Within r2SCAN, Zn2PtHf (Cmcm, #63) is found to have a reflectance (450 nm) of 49 %, a reflectance (550 nm) of 55 %, a reflectance (633 nm) of 61 % and a reflectance (650 nm) of 61 %. ordered Cs0.5Li0.5Cl (C2/c, #15) was studied in r²SCAN+rVV10, where its elastic constant (C44) equals 8.0 GPa, its elastic constant (C55) equals 11.3 GPa, its elastic constant (C66) equals 4.2 GPa, its elastic constant (C15) equals -3.0 GPa, its elastic constant (C25) equals 3.2 GPa and its elastic constant (C35) equals -2.3 GPa.